When the (001) surface plane of W4Mo3 in #12 (thickness t = 15.6 Å) is calculated with HSE06 hybrid DFT, the theoretical band-gap energy is 0.0 eV.

When a Re_Ga center in GaS (gallium(II) sulfide) in #166 (1-in-14 replacement) is calculated with r2SCAN+rVV10, the unit cell dimension a is 3.593 Å, the c lattice constant is 23.20 Å, the avg. dopant–NN distance (4 neighbors) is 2.311 Å and the atomic volume change ΔΩ/Ω_0 is -0.013 %.